DFT (r2SCAN) predicts that LiPd₆Te (Fm-3m) has a magnetic moment of 0.00 μB/atom. PBE0 predicts that SrZn2O3 (Cmc21) has a magnetic moment of 0.00 μB/atom. DFT (r2SCAN) predicts that thortveitite-type scandium pyrogermanate (C2/m) has a magnetic moment of 0.00 μB/atom. r2SCAN+rVV10 gives Mg₄Te₃S (Pmm2) a magnetic moment of 0.00 μB/atom.